With r²SCAN, we obtain for Cr$_3$Ga (Pm$\bar{3}$n) a Re(ε) at 633 nm of 9.9 and an ε$_2$ at 633 nm of 18.
With r²SCAN, we obtain for Sr$_2$In$_5$Sn (I4mm) a Re(ε) at 633 nm of -9.0 and an ε$_2$ at 633 nm of 21.
With r²SCAN, we obtain for ZrIrIn (Pnma) a Re(ε) at 633 nm of 2.1 and an ε$_2$ at 633 nm of 20.
With r²SCAN, we obtain for Li$_2$NiPdCd$_2$In$_2$ (P$\bar{4}$m2) a Re(ε) at 633 nm of -5.1 and an ε$_2$ at 633 nm of 13.
With r²SCAN, we obtain for Ca2Cu2Si3 (Cmcm) a Re(ε) at 633 nm of 8.3 and an ε$_2$ at 633 nm of 11.
Calculations on Ni8Ge2Si (Immm) with r²SCAN yield a Re(ε) at 633 nm of -10 and an ε$_2$ at 633 nm of 17.
Calculations on Dy$_5$Ge$_3$B (P6$_3$/mcm) with r²SCAN yield a Re(ε) at 633 nm of 3.6 and an ε$_2$ at 633 nm of 15.
Calculations on hexagonal WC (P$\bar{6}$m2) with r²SCAN yield a Re(ε) at 633 nm of 19 and an ε$_2$ at 633 nm of 10.
Calculations on NbNiP (Pnma) with r²SCAN yield a Re(ε) at 633 nm of 6.3 and an ε$_2$ at 633 nm of 20.
With r²SCAN, we obtain for La$_3$PdAg$_3$ (Imm2) a Re(ε) at 633 nm of -4.3 and an ε$_2$ at 633 nm of 10.
Calculations on MgIrPdGa (Pmmm) with r²SCAN yield a Re(ε) at 633 nm of -3.4 and an ε$_2$ at 633 nm of 14.
With r²SCAN, we obtain for Mg$_3$Ni$_4$As$_4$ (Immm) a Re(ε) at 633 nm of 3.5 and an ε$_2$ at 633 nm of 15.
Calculations on Hf$_2$AlGe$_3$ (Amm2) with r²SCAN yield a Re(ε) at 633 nm of 10 and an ε$_2$ at 633 nm of 22.
Calculations on ZrNb$_2$Ge$_2$ (P4/mbm) with r²SCAN yield a Re(ε) at 633 nm of 3.5 and an ε$_2$ at 633 nm of 23.
With r²SCAN, we obtain for Ba$_2$CuZn$_2$ (C2/m) a Re(ε) at 633 nm of -10 and an ε$_2$ at 633 nm of 9.5.
With r²SCAN, we obtain for Zr$_2$ZnAl$_3$ (P6$_3$/mmc) a Re(ε) at 633 nm of 4.4 and an ε$_2$ at 633 nm of 24.
Calculations on Rh$_2$CuGa (P4/mmm) with r²SCAN yield a Re(ε) at 633 nm of -1.1 and an ε$_2$ at 633 nm of 20.
With r²SCAN, we obtain for Sr5MgAg2 (I4/mcm) a Re(ε) at 633 nm of -10 and an ε$_2$ at 633 nm of 6.8.
Calculations on Y3Mg3PdCuAu (P-6) with r²SCAN yield a Re(ε) at 633 nm of -9.7 and an ε$_2$ at 633 nm of 17.
Calculations on LaIn$_2$ (Fd$\bar{3}$m) with r²SCAN yield a Re(ε) at 633 nm of -2.6 and an ε$_2$ at 633 nm of 29.
Calculations on MgZnGa (C2/m) with r²SCAN yield a Re(ε) at 633 nm of -5.9 and an ε$_2$ at 633 nm of 39.
With r²SCAN, we obtain for Sc$_3$Ni$_2$Ga$_3$ (P$\bar{6}$2m) a Re(ε) at 633 nm of -4.7 and an ε$_2$ at 633 nm of 16.
Calculations on La6Ag5Ga (Immm) with r²SCAN yield a Re(ε) at 633 nm of -5.0 and an ε$_2$ at 633 nm of 14.
Calculations on LaCu2Sn (P63/mmc) with r²SCAN yield a Re(ε) at 633 nm of 4.4 and an ε$_2$ at 633 nm of 19.